[AM05] CaCdZnSe3 (P3m1): electron effective mass = 0.12 m_e
[PBEsol] WSe₂ (tungsten(IV) selenide), freestanding sheet, biaxially strained in plane by +2%: ionisation energy = 5.21 eV